{"compound": "Rh2FeIn", "space_group": "Fm-3m, #225", "method": "r2SCAN", "magnetization M [Bohr magnetons per atom]": 1.1}
{"compound": "CaMgPCl", "space_group": "P-3m1", "method": "HSE06", "magnetization M [Bohr magnetons per atom]": 0.0}
{"compound": "Mg13Cu15Be5", "space_group": "P3m1", "method": "PBEsol", "magnetization M [Bohr magnetons per atom]": 0.0}
{"compound": "TlAg14In7Ga6O28", "space_group": "P-3, #147", "method": "r2SCANh", "magnetization M [Bohr magnetons per atom]": 0.0}
{"compound": "Mg2Sc7InTiTe14Se2", "space_group": "R3m, #160", "method": "r2SCAN", "magnetization M [Bohr magnetons per atom]": 0.0}
{"compound": "calcium tantalum oxynitride", "space_group": "P2_12_12_1, #19", "method": "HSE06+D3", "magnetization M [Bohr magnetons per atom]": 0.0}
{"compound": "anti-CdI2-type ditungsten carbide", "method": "r2SCAN", "magnetization M [Bohr magnetons per atom]": 0.0}
{"compound": "Hf3TaNi4InSn3", "space_group": "P-42m, #111", "method": "r2SCAN", "magnetization M [Bohr magnetons per atom]": 0.0}